DFT-r2SCAN gives VIr2Zn (P4/mmm, No. 123) a volume dependence of the magnetic moment, ∂ln m/∂ln V of 1.91 and a bulk modulus −V(∂P/∂V) of 244 GPa.